When MgZrIrGa (space group F-43m) is calculated with PET-OMat-S (machine-learned potential), the lowest ω$_{opt}$(Γ) (< 0 if imaginary) is 131.4 1/cm, the Tr(κ$_L$)/3 at 300 K is 4.792 W/mK and the average κ$_L$ at 300 K (isotopically pure) is 4.843 W/mK. We ran vdW-DF-cx on ordered K$_{0.5}$Rb$_{0.5}$NaCdTe$_2$ (space group C222, No. 21) and found that its bulk modulus B is 20 GPa. We ran HSE06 on GaAlSb2 (space group R3m) (remark: without LO-TO splitting) and found that its highest-frequency Γ mode without LO–TO splitting is 331 1/cm. We ran HSE06 on AgHfPd2 (space group P4/mmm) and found that its average volume per atom is 17.0 Å³/atom. We ran LDA (VWN) on rock-salt strontium oxide (space group Fm-3m, No. 225) (at 8 GPa) (remark: doubtful) and found that its harmonic mean of the directional hole effective masses is 0.804 m0. We ran HSE06 on In$_2$GaP$_2$As (space group C2, No. 5) and found that its calculated density is 4.897 g/cc, its average nearest-neighbor distance is 2.458 angstrom, its a-axis length is 17.43 angstrom, its b lattice parameter is 5.834 angstrom, its cell parameter along the c axis is 5.817 angstrom and its conventional-cell β is 90.14 deg. We ran PBEsol+D3 on InGa2P2As (space group I-4m2) (remark: doubtful: it includes the strain energy of another functional's geometry) and found that its formation energy per atom is -0.29 eV atom⁻¹. We ran rVV10 on TlCuSe (space group P4/nmm, No. 129) (remark: without LO-TO splitting) and found that its highest-frequency Γ mode without LO–TO splitting is 150 1/cm.